Simulation summary

Q: What does r²SCAN give for Ti₂NbC₃ (Immm, orthorhombic)?
A: The K_0 is 281 GPa.

Q: What does r2SCAN+U give for CuNiV₄O₁₂ (P-1, triclinic)?
A: The K_0 is 57 GPa.

Q: What does r²SCAN give for Cu2SiS3 (Cmc21)?
A: The K_0 is 88 GPa.

Task: estimate the r2SCAN+rVV10 result for Cu₂SiTe₂Se (Cc, monoclinic).
Answer: K_0 65 GPa

Q: What does r²SCAN give for Ca₃MgO₄ (Cmmm, orthorhombic)?
A: The K_0 is 125 GPa.

Q: What does r²SCAN give for shirokshinite (KNaMg₂Si₄O₁₀F₂)?
A: The K_0 is 74 GPa.

Q: What does r²SCAN give for Lu2O2Se (P-3m1)?
A: The K_0 is 128 GPa.

Task: estimate the r²SCAN result for YCu2Te3 (C2/m).
Answer: K_0 35 GPa

Q: What does r2SCAN+rVV10 give for Y₃As₂Te (P-3m1, trigonal)?
A: The K_0 is 78 GPa.

Task: estimate the r²SCAN result for Sr₂Ga₂TaSbO₁₀ (P-1, triclinic).
Answer: K_0 113 GPa

Task: estimate the GGA-PBEsol result for V₈Sn (R-3, rhombohedral).
Answer: K_0 182 GPa

Task: estimate the r²SCAN result for Nd₂Co₂In (Cmmm, orthorhombic).
Answer: K_0 67 GPa

Q: What does r²SCAN give for Ru2CuAl3 (Cmmm)?
A: The K_0 is 190 GPa.

Task: estimate the r2SCAN+U result for MnSiO₃ (C2/c, monoclinic).
Answer: K_0 93 GPa
Experimentally, MnSiO3 (C2/c) has a bulk modulus of 88 GPa (clinopyroxene HP-C2/c, high-pressure phase).

Task: estimate the r2SCAN+rVV10 result for Y₄P₃S (I4/mmm, tetragonal).
Answer: K_0 96 GPa

Task: estimate the r²SCAN result for MgTi₅O₁₁ (Cmc2₁, orthorhombic).
Answer: K_0 127 GPa

Q: What does r²SCAN give for HfTi₅N₅ (Cm, monoclinic)?
A: The K_0 is 241 GPa.

Q: What does r2SCAN+rVV10 give for MgB₂O₄ (Pbcn, orthorhombic)?
A: The K_0 is 80 GPa.

Task: estimate the r²SCAN result for Ca₂VO₃ (P-3m1, trigonal).
Answer: K_0 139 GPa

Q: What does r²SCAN give for GdB₂C₂ (P4/mbm, tetragonal)?
A: The K_0 is 180 GPa.

Task: estimate the r²SCAN result for La₂Ag₅Al₅ (Pmmm, orthorhombic).
Answer: K_0 91 GPa

Q: What does GGA-PBEsol give for CrB-type VB (Cmcm)?
A: The K_0 is 290 GPa.

Q: What does r²SCAN give for Ni2TiIn (Fm-3m)?
A: The K_0 is 164 GPa.

Q: What does r2SCAN+rVV10 give for Ba₂In₂Se₅ (Pbca, orthorhombic)?
A: The K_0 is 33 GPa.

Q: What does r²SCAN give for Bi₂O₂(SO₄) (C2/c, monoclinic)?
A: The K_0 is 92 GPa.

Q: What does r2SCAN+rVV10 give for CsSb2S4 (P-1)?
A: The K_0 is 22 GPa.

Task: estimate the r2SCAN+U result for CuMoO4-III (P-1).
Answer: K_0 110 GPa
Experimentally, it has a bulk modulus of 68 GPa (γ, third-order Birch-Murnaghan fit, B' = 3.1, high-pressure powder XRD).

Q: What does r²SCAN give for orthorhombic Ru₂Si₃?
A: The K_0 is 217 GPa.

Q: What does r2SCAN+rVV10 give for CsLuCdTe3 (Cmcm)?
A: The K_0 is 23 GPa.

Q: What does r2SCAN+D4 give for Bi₂SbTe₃ (P-3m1, trigonal)?
A: The K_0 is 29 GPa.

Q: What does r²SCAN give for Hf₂ZrN (C222₁, orthorhombic)?
A: The K_0 is 156 GPa.

Q: What does r²SCAN give for ZrCoGa (P-62m, hexagonal)?
A: The K_0 is 144 GPa.